Calculated properties

formula  space group  case  method  remark  result
NiAs-type CrSb  P63/mmc  (10-10) surface, 10.1 Å film  LDA  -  spin polarisation near the Fermi level 32.71 %; largest spin moment on one atom 2.648 μB
orthorhombic CoAgIr  Imm2, #44  (100) face, film thickness 5.4 Å  PBEsol  doubtful  spin polarisation near the Fermi level -53.82 %
orthorhombic CeTe3 (cerium tritelluride)  Cmcm, #63  isolated sheet, layer number N = 1  rev-vdW-DF2  -  spin polarisation near the Fermi level 82.01 %; largest spin moment on one atom 0.618 μB
L10 FePt  P4/mmm  (110) surface, 5.7 Å film  LDA  doubtful  spin polarisation near the Fermi level -39.30 %
rhombohedral HfVH4  R-3m, #166  neutral Hf-on-vanadium antisite defect, supercell of 24 atoms  PBE  -  spin polarisation near the Fermi level 5.26 %
cubic CoAl (cobalt aluminide)  P213, #198  neutral Co-on-Al antisite defect, supercell of 32 atoms  PBE  -  spin polarisation near the Fermi level -19.41 %; net spin moment of the cell 8.017 μB; largest spin moment on one atom 1.546 μB
NiO  Fm-3m  (001) surface, 8.4 Å film  revPBE  not the ground state; doubtful  spin polarisation near the Fermi level -1.26 %
perovskite calcium ruthenium trioxide  -  (100) face, film thickness 8.3 Å  PBEsol  -  spin polarisation near the Fermi level -16.12 %; largest spin moment on one atom 0.875 μB
AgCu  -  (001) slab, t ≈ 9 Å, outermost Ag atoms replaced with Ni  optB86b-vdW  -  spin polarisation near the Fermi level -19.43 %; largest spin moment on one atom 0.110 μB
rutile CrO2  P42/mnm  In substituting for Cr, 1 in 8  PBEsol  doubtful: the average over energy may be far from the value at the Fermi level itself, and can even change the other way  spin polarisation near the Fermi level 96.18 %
Heusler MnCo2Si  Fm-3m  (110) surface, 5.8 Å film  LDA  doubtful  spin polarisation near the Fermi level 20.80 %
L12 PtNi3  Pm-3m, #221  (111) face, film thickness 6.3 Å  PW91  -  spin polarisation near the Fermi level -78.72 %; largest spin moment on one atom 0.835 μB
tetragonal Sr3VRuO7  I4mm, #107  -  PBE  -  spin polarisation near the Fermi level -16.60 %; largest spin moment on one atom 0.761 μB
L10 NiFe  P4/mmm, #123  (110) face, film thickness 10.5 Å  PBE  doubtful  spin polarisation near the Fermi level -69.91 %
tetragonal Fe2Co3Ni3  P-4m2, #115  Au dopant on a Co site (next to 2 Co, 4 Fe and 6 Ni), site fraction 1/12  PBEsol  doubtful: the average over energy may be far from the value at the Fermi level itself, and can even change the other way  spin polarisation near the Fermi level -46.38 %
rhombohedral RuCo2Ni2  R-3m, #166  -  PBE  -  spin polarisation near the Fermi level -36.56 %
bcc iron  Im-3m, #229  (111) face, film thickness 8.1 Å  PBEsol  -  spin polarisation near the Fermi level 12.31 %; largest spin moment on one atom 2.746 μB
tetragonal Fe2CoPd  P4/mmm, #123  (110) face, film thickness 7.6 Å  PBE  doubtful  spin polarisation near the Fermi level -56.69 %
B2 CoFe  -  (110) face, film thickness 5.9 Å  PBEsol  doubtful  spin polarisation near the Fermi level -51.46 %
cubic MnZn  Pm-3m, #221  (110) face, film thickness 8.3 Å  PBEsol  doubtful  spin polarisation near the Fermi level -60.12 %
cubic Fe7Co  Im-3m, #229  -  PBEsol  -  spin polarisation near the Fermi level 18.73 %; largest spin moment on one atom 2.438 μB
MnSb2Se4  P-1  neutral Mn vacancy (site 2 of 2), 28-atom cell  optB86b-vdW  not the ground state; doubtful  spin polarisation near the Fermi level 81.51 %
NiCu  C2/m  -  PBEsol  doubtful  spin polarisation near the Fermi level -40.90 %
Co3Fe  Pm-3m  (111) surface, 4.0 Å film  PBEsol  -  spin polarisation near the Fermi level -79.52 %; largest spin moment on one atom 2.665 μB